{"formula": "Cd6HgS4Se3", "sg": "R3m", "case": "Zn substituting for Cd (site 4 of 6), 1 in 18", "xc": "HLE17", "theoretical widest gap near the Fermi level [eV]": 1.286, "theoretical gap between filled and empty levels [eV]": 1.286}
{"formula": "Rb2RuI6(111) slab", "sg": "Fm-3m, no. 225", "case": "6.4 Å thick", "xc": "PBEsol+SOC", "work function [eV]": 5.2}
{"formula": "AgNO3", "sg": "P21212", "case": "(001) surface, 5.1 Å film", "xc": "HSEsol", "theoretical band gap [eV]": 4.4}
{"formula": "Fe", "case": "film, in (0001) orientation,, ≈8 Å thick, Fe → Ni substitution at the outermost Fe sites", "xc": "MS0", "net moment [μB per atom]": 1.7}